Calculated properties

harmonic transition-state theory on RPBE//rev-vdW-DF2 gives the loss of one O atom from adsorbed MoOCl₄ to the Mo(321) surface, leaving MoCl₄* and O*, at a hydrogen precoverage of 10.8 atoms per nm² (1.11 nm² of surface per periodic cell) (remark: it may split as it lands; the barrier may be too high, as the path starts above the reactants' lowest state; the layer rearranges into a higher form than its reference, and a lower one may exist; may be too fast, as any rise to the separated fragments isn't counted; further bonds break past the saddle) a log10 of the forward rate constant in s⁻¹ (200 °C) of 9.1, a log10 of the forward rate constant in s⁻¹ (300 °C) of 9.8 and a log10 of the forward rate constant in s⁻¹ (400 °C) of 10.2.
PBEsol predicts that randomly placed Si vacancies in NbSi₂ [P6₂22, hexagonal] (3.2 defects per 100 lattice sites, i.e. 5% of the Si sublattice) has a root-mean-square displacement of the atoms from their lattice sites of 0.04 Å and a largest principal strain against the perfect crystal at equal volume (in any cell, uncertain by up to 2 points) of 0.1 %.